Computed values

Crystal; System; Method; Remark; Ea for diffusion [eV]
an extra B atom in amorphous Ta2N; mean over cells, without zero-point energy; DFT-r2SCAN; "not checked against measurements; a most stable site has a host atom moved to another place, and a lower one may have been missed; an unconverged hop may be higher; a site's energy may be too low, if the glass itself settled; for H in metallic glasses such barriers are mostly above the measured ones; a learned potential made the glass"; 3.36
an extra C atom in amorphous WN; in one cell, at the highest saddle of the easiest endless path, with nearby atoms N 1.81, W 2.02, W 2.06, W 2.08, W 2.14, W 2.28 Å away, without zero-point energy; DFT-r2SCAN; "not checked against measurements; a most stable site has a host atom moved to another place, and a lower one may have been missed; an unconverged hop may be higher; for H in metallic glasses such barriers are mostly above the measured ones; a learned potential made the glass"; 3.51